Computed values

Calculations on Ta6Ni16Ga4Ge3 in I4/mmm with r²SCAN yield an atomic volume of 12.6 A^3/atom. With r²SCAN, we obtain for Mo4Cr4Mn4Si23 in C2 an atomic volume of 12.3 A^3/atom.